Computed values

formula, symmetry, method, remark, γ_surf [J/m^2]
ZrBa6O8 (410) surface, Fm-3m, r2SCAN, -, 0.6
Rh3ScSi2 (11-21) surface, P6/mmm, r2SCAN, perhaps lowered by a distortion, 1.7
SO3 (10-1) surface, P2_1/c, r2SCAN+rVV10, -, 0.1
InRhMg3 (021) surface, Cmcm, r2SCAN, -, 1.0